{"compound": "Y3C2", "space_group": "P-3m1", "method": "r2SCAN", "product of λ and the phonons' mean square energy in r2SCAN, with any correction for spin-orbit coupling [meV²]": 190, "logarithmic mean energy of the phonons that couple in r2SCAN, with any correction for spin-orbit coupling [meV]": 23.7}
{"compound": "bismuth zirconium oxide (BiZr2O2)", "space_group": "I4/mmm, #139", "method": "Eliashberg theory (on r2SCAN's linear response, with PBEsol's spin-orbit correction)", "product of λ and the phonons' mean square energy in r2SCAN, with any correction for spin-orbit coupling [meV²]": 366, "logarithmic mean energy of the phonons that couple in r2SCAN, with any correction for spin-orbit coupling [meV]": 20.7}
{"compound": "Sc2Hf3N4", "space_group": "P-3m1", "method": "Eliashberg theory (on r2SCAN's linear response, with PBEsol's spin-orbit correction)", "product of λ and the phonons' mean square energy in r2SCAN, with any correction for spin-orbit coupling [meV²]": 565, "logarithmic mean energy of the phonons that couple in r2SCAN, with any correction for spin-orbit coupling [meV]": 23.8}
{"compound": "Ti5C4H", "space_group": "C2/m, #12", "method": "r2SCAN", "product of λ and the phonons' mean square energy in r2SCAN, with any correction for spin-orbit coupling [meV²]": 733, "logarithmic mean energy of the phonons that couple [meV]": 43.8}